Simulation summary

We ran r²SCAN on the nickel adatom on the Si termination of MnP-type NiSi(101) (terminating atoms displaced, lowest energy found at the periodicity of the truncated bulk) (remark: not checked against measurements; may depend on the cell's size; this form of the face wouldn't be stable in equilibrium) and found that its Vineyard attempt frequency (along [010]) is 3.2 THz and its magnitude of the saddle's imaginary frequency (along [010]) is 0.9 THz.
We ran TASK on r²SCAN+rVV10 geometries on an MFM capacitor at V = 0 (film: Pca21 Hf0.5Zr0.5O2 (001), both electrodes: Mo (110)) (8 cation planes thick, ordered alloy, bcc Mo strained to fit the film, abrupt single-domain model, polarization counted from cubic fluorite, with 1/2 O removed for each outermost cation at its top interface) (remark: not checked against measurements) and found that its difference between the polarities in the two interfaces' mean electron barrier (polarized up minus down) is -0.22 eV.
We ran RPBE//rev-vdW-DF2 on the reaction Mo(CH2CHCH2)Cp(CO)2* → Mo(CH2CCH2)Cp(CO)2* + H* on Mo(321) (remark: this method puts whole depositions too far uphill) and found that its reaction energy (each species adsorbed separately) is -0.62 eV.
We ran ωB97M-V//ωB97X-D3(BJ) on gaseous GaBr3(NHMe2) (name: tribromo(dimethylamine)gallium) and found that its Br 4p share of the orbital emptied by vertical ionization is 99 % and its root-mean-square radius of the orbital emptied by vertical ionization is 2.4 Å.